Simulation summary

compound	symmetry	system	method	remark	result
a single Al adatom on W(100)	-	-	transition-state theory on RPBE with r²SCAN+rVV10's prefactor	the same calculation in r2SCAN+rVV10 missed its lab check on barriers	rate per path of hopping in the second easiest direction (25 °C) 3.2e-14 s⁻¹; rate per path of hopping in the second easiest direction (100 °C) 6.4e-09 s⁻¹; rate per path of hopping in the second easiest direction (250 °C) 0.0072 s⁻¹; rate per path of hopping in the second easiest direction (400 °C) 16 s⁻¹
the reaction Al(N(CH3)2)2* + ZrCpCl3* → Al(N(CH3)2)2Cl* + ZrCpCl2* on Al-terminated D023-ZrAl3(110)	-	-	RPBE//rev-vdW-DF2	this method puts whole depositions too far uphill	reaction energy (each species adsorbed separately) -0.56 eV
dissociation of adsorbed cyclo[C(O)CHCH2CHCHCHCHCH] into cyclo[C(O)CCH2CHCHCHCHCH]* and H* on Rh(100)	-	-	harmonic transition-state theory on rev-vdW-DF2	this method missed its lab check on barriers	log10 of the forward rate constant in s⁻¹ (200 °C) 4.5; log10 of the forward rate constant in s⁻¹ (300 °C) 6.0; log10 of the forward rate constant in s⁻¹ (400 °C) 7.1; log10 of the backward rate constant in s⁻¹ (300 °C, per site at unit coverages) 8.3
MoF6 adsorbed on aminated monoclinic HfO2(001), with 3.8 bridging NH2 and 3.8 bridging OH per nm²	-	molecularly adsorbed at 0.95 per nm²	r²SCAN+rVV10	the surface is metastable, as it has a lower form; at best metastable, as a reacted form is lower in r2SCAN+rVV10	shortest bond from adsorbate F to surface Hf 2.17 Å; shortest bond from adsorbate Mo to surface O 1.87 Å; shortest hydrogen bond (O-H···F, from the surface's H to the acceptor) 1.75 Å; largest change in Mo-F bond length on adsorption 0.261 Å
Mo2C	Pbcn	Ta migration by the vacancy mechanism, on Mo's site, paired with a vacancy of Mo, axes a < c < b	r2SCAN	not checked against measurements; activation energies built on it missed their lab check	migration barrier (along [100]) 2.59 eV; upper bound on the migration barrier (in all three dimensions) 2.74 eV; top of the highest hop in which the guest moves (above the lowest guest-vacancy pair) 2.38 eV
CHOH adsorbed on Mo(110) precovered with 4.5 N(CH3)2 per nm²	-	1.12 nm² cell	RPBE//rev-vdW-DF2	the same calculation in rev-vdW-DF2 missed its lab check on clean surfaces; an adsorbed state may be short-lived	change in adsorption energy from the clean surface (positive if weaker) 0.54 eV
non-crystalline In-Zn oxide of metal composition In:Zn = 1:3	-	Zn atom (bonded to 4 O; 2.67 Å from the defect) at an O vacancy (charge +2; the missing O was bonded to 1 In and 3 Zn; nearest metals Zn at 2.4 Å, In at 2.4 Å, Zn at 2.5 Å, Zn at 2.7 Å and Zn at 2.9 Å)	LAK on r²SCAN geometries	such values missed their lab check; a learned potential made the glass	quadrupole coupling C_Q of ⁶⁷Zn 24.9 MHz
reaction Ru(C6H6)(chd)* → Ru(cyclo[CCHCHCHCHCH])(chd)* + H* on Al-terminated RuAl(100) precovered with 22.3 Ru per nm²	-	1.61 nm² cell, chd: 1,3-cyclohexadiene	rev-vdW-DF2	this method missed its lab check on clean surfaces' barriers; the barrier may be far too high, as the path may not begin at the reactant's lowest pose; the program warned about an electronic state; the search may have missed a lower arrangement of the layer; a lower path, on which other bonds change too, may exist; the barrier may be too low, as DFT didn't follow the whole path; it binds differently on the clean surface	energy of the transition state less that on the clean surface, both relative to the gas -5.35 eV
B- and P-doped silica glass with B:P:Si = 3:2:14 (simulated as Si28B6P4O75)	-	reaction P-O + CH3OH → P-OCH3 + H-O of one molecule with one P-O bond, at one 1.56 Å bond chosen for a low-energy saddle point, where the P under attack has 4 O neighbours and the leaving O has 1 P and 1 Si, its other bond lying at 147° to this one	r²SCAN on r²SCAN+rVV10 geometries	not checked against measurements; the glass is a bond-switching model	energy of the molecule beside the bond before it reacts (relative to the free gas and the empty glass) -0.26 eV
MFM capacitor at V = 0 (film: Pca21 Hf0.5Zr0.5O2 (001), both electrodes: RuO2 (100) with O termination)	-	8 cation planes thick, ordered alloy, rutile RuO2 strained to fit the film, abrupt single-domain model, polarization counted from cubic fluorite, with 1/2 H added for each outermost cation at its top interface, at the bottom electrode	PBEsol on r²SCAN+rVV10 geometries	the same calculation in r2SCAN+rVV10 missed its lab check; an electrode reconstructed; sensitive to spin; includes any change in the interface's bonding	change in the electron barrier on polarization switching (pointing away from the electrode minus toward it) 1.46 eV
8-formula-unit BaZrO3 perovskite supercell with 1 Ce substituted for Zr	-	space group R-3, zero stress, pseudocubic axes with a ≤ b ≤ c	PBEsol on r²SCAN+rVV10 geometries	not checked against measurements	mean Born effective charge of Ce along a 5.63 e; mean Born effective charge of Ce along b 5.63 e; mean Born effective charge of Ce along c 5.63 e; mean Born effective charge of O along a -2.93 e; mean Born effective charge of O along b -2.93 e; mean Born effective charge of O along c -2.93 e
A-type La2O3	-	N incorporated on the O sublattice complexed with Zr incorporated on the La sublattice, charge 0, on the O site with 4 La at 2.37 to 2.45 Å, atom: Zr with 1 N at 1.97 Å and 3 O at 2.05 Å, part of the defect	PBEsol ΔSCF on r²SCAN geometries	such values missed their lab check, which had only other elements	core-level Zr 3d binding-energy shift (relative to Zr on La's site at charge +1) -0.83 eV